Calculated properties

Q: What does r2SCAN+rVV10 give for P42/mnm TiO2(110) on I41/amd ScVO4(100)?
A: The work of separation W_sep is 0.998 J m-2, the shortest nearest-neighbour distance across the interface is 2.02 Å and the interface dipole (ID) is -0.123 eV.